Computed values

| Crystal | System | Method | Remark | Result |
|---|---|---|---|---|
| gaseous Te(NCO)2 | name: bis(isocyanato)tellurium | B2GP-PLYP-D3(BJ)//ωB97X-D3(BJ) | not checked against measurements | vertical ionisation energy (VIE) 8.77 eV; IE_ad 8.50 eV; vertical electron affinity (VEA) 0.68 eV; AEA 2.66 eV; anion VDE 3.98 eV |
| single Ir adatom at a close-packed step of Ta(110) | - | transition-state theory on r²SCAN+rVV10 with PBEsol's prefactor | this method missed its lab check on barriers; the slab's magnetism may be an artefact | k$_{edge}$ per path for hopping along the step foot (T = 25 °C) 3.0 s⁻¹; k$_{edge}$ per path for hopping along the step foot (T = 100 °C) 670 s⁻¹; k$_{edge}$ per path for hopping along the step foot (T = 250 °C) 320000 s⁻¹; k$_{edge}$ per path for hopping along the step foot (T = 400 °C) 9.9e+06 s⁻¹ |
| electron-induced breakup of a free VH$_{3}$ molecule into structurally rearranged VH$_{2}$⁺, a neutral hydrogen atom and 2 outgoing electrons | - | PBE0-D3(BJ)//ωB97X-D3(BJ) | not checked against measurements | thermochemical onset at 0 K 8.88 eV |
| polar orthorhombic (Pca21) Hf0.5Zr0.5O2 with Ga on 3.12% of the cation sites and F on 1.56% of the anion sites | stress-free, one quasi-random Zr16Hf15GaO63F cell, uniform polarization reversal through the tetragonal structure | r²SCAN+rVV10 | - | volume per cation site at the transition state 33.57 Å³; calculated band gap (at the transition state) 4.77 eV |
| gas-phase dissociation MnMe(CO)2 → MnMe(CO) + CO | - | PBE0-D3(BJ)//ωB97X-D3(BJ) | not checked against measurements; a structure keeps a stray imaginary mode | ΔE$_{diss}$(0 K) 0.69 eV |
| Co(CH3CH(CH3)NCHCNCH(CH3)CH3) adsorbed on Co/Si-terminated CoSi(100) precovered with 12.8 Si per nm² | 1.56 nm² surface supercell | rev-vdW-DF2 | - | d$_{min}$(Co–Si), adsorbate Co to surface Si 2.22 Å; nearest-neighbour distance from adsorbate Co to surface Co 2.70 Å; d$_{min}$(N–Si), adsorbate N to surface Si 1.83 Å; longest C-C bond length in the adsorbate 1.53 Å; maximum C-N bond length within the adsorbate 1.49 Å; intra-adsorbate Co–C bond length 1.89 Å |
| isolated Cu adatom at an Ge-alloyed B-type step edge on Cu(111) (Ge in alternate edge sites) | - | RPBE | the same calculation in r2SCAN+rVV10 missed its lab check on metal adatoms; the added element's arrangement is assumed | adatom adsorption energy at the lower step edge, referenced to the isolated atom (negative if bound) -2.713 eV |
| Rh_6 cluster on the clean α-MoO$_{3}$(010) surface | lowest-energy structure found, unreacted with the surface | r²SCAN+rVV10 | this method missed its lab check; an atom lies within the surface | detachment energy of one atom to an isolated adatom 0.36 eV |
| the gas-phase reaction C2H6 → C2H5 + H | - | rev-vdW-DF2//PBE0-D3(BJ) | not checked against measurements | ΔH_298K of reaction 418.2 kJ mol⁻¹ |
| Ir(111), with a quarter layer of O in fcc hollows (2×2) | O atom (bonded to 2 H, and to Ir of the surface) of intact adsorbed H2O, coverage 0.98 per nm² | r²SCAN ΔSCF on r²SCAN+rVV10 geometries | - | binding energy E$_{b}$ of the oxygen 1s level with respect to the Fermi energy after calibration to one experimental line 533.49 eV |
| reaction Al(N(CH3)2)2(CH3)* → Al(N(CH3)2)2* + CH3* on Al-terminated Al3Ti(110) | - | r²SCAN+rVV10//rev-vdW-DF2 | this method puts whole depositions too far uphill | reaction energy for separately adsorbed reactants and products 0.41 eV |
| reaction Ru(cymene)(chd)* → Ru(chd)* + cymene* on Ru(0001) precovered with 0.6 cymene per nm² | 1.59 nm² cell, chd: 1,3-cyclohexadiene, cymene: p-cymene | RPBE//rev-vdW-DF2 | the barrier may be too high, as the path starts above the reactants' lowest state; the reactant is unbound in this method, so this means little | E$_{a}$ from the adsorbed reactant 0.84 eV |